DFT results

According to HSE06, Li_Zn in Zn2SiO4 phase II (remark: further charges may be stable) has a transition level above valence band (0/-1) of 0.76 eV and a transition level below conduction band (0/-1) of 3.98 eV. At the HSE06 level, V_Cd in Mg2CdSe3 (Cc) (remark: further charges may be stable) shows a transition level above valence band (+2/0) of 0.95 eV, a transition level below conduction band (+2/0) of 1.94 eV, a transition level above valence band (0/-1) of 1.11 eV, a transition level below conduction band (0/-1) of 1.77 eV, a transition level above valence band (-1/-2) of 1.33 eV and a transition level below conduction band (-1/-2) of 1.55 eV. At the HSE06 level, F_O in C2H10N2O6P2Zn2 (P21/c) (4e site (0.43, 0.73, 0.2)) shows a transition level above valence band (+1/-1) of 4.21 eV and a transition level below conduction band (+1/-1) of 2.88 eV. According to DD-RSH-CAM, H_i in Ti2Ru3As2 (R3m) (remark: further charges may be stable) has a transition level above valence band (+1/-1) of 0.52 eV and a transition level below conduction band (+1/-1) of 0.04 eV. According to r²SCAN with HSE06 band edges, H_i in witherite (BaCO3) (Pnma) has a transition level above valence band (+1/-1) of 3.47 eV and a transition level below conduction band (+1/-1) of 2.80 eV. At the r²SCAN with HSE06 band edges level, P on Si's site in Li2MgSi (P-43m) shows a transition level above valence band (+1/0) of 0.48 eV and a transition level below conduction band (+1/0) of 0.02 eV. At the DD-RSH-CAM level, interstitial H in columbite-type MgV2O6 (Pbcn) shows a transition level above valence band (+1/0) of 2.24 eV and a transition level below conduction band (+1/0) of 2.24 eV. At the r²SCAN+rVV10 with HSE06 band edges level, V_Bi in BiSiTe3 (R-3) (remark: further charges may be stable; From another starting structure this defect rearranged the whole cell, so a lower form exists, its energies are upper limits, and its levels may be wrong) shows a transition level above valence band (-2/-3) of 0.15 eV and a transition level below conduction band (-2/-3) of 1.09 eV. According to r²SCAN with HSE06 band edges, V_Mg in Mg6Se5S (C2/m) (Wyckoff 8j, x = 0.24, y = 0.34, z = 0.75) has a transition level above valence band (+2/-1) of 0.46 eV, a transition level below conduction band (+2/-1) of 2.31 eV, a transition level above valence band (-1/-2) of 0.65 eV and a transition level below conduction band (-1/-2) of 2.12 eV. At the r²SCAN with HSE06 band edges level, Ba_i in cubic perovskite BaSnO3 (remark: further charges may be stable) shows a transition level above valence band (+1/0) of 2.50 eV and a transition level below conduction band (+1/0) of 0.01 eV. According to r²SCAN+rVV10 with HSE06 band edges, Er on Ag's site in Ag2InGaSe4 (I-4) (site 2a at 0 0 0) (remark: further charges may be stable; 4f levels left out) has a transition level above valence band (+2/+1) of 1.14 eV, a transition level below conduction band (+2/+1) of 0.05 eV, a transition level above valence band (+1/0) of 1.17 eV and a transition level below conduction band (+1/0) of 0.01 eV. At the r²SCAN with HSE06 band edges level, O_N in Zn4P6ON12 (I-43m) shows a transition level above valence band (+1/0) of 3.70 eV and a transition level below conduction band (+1/0) of 0.94 eV.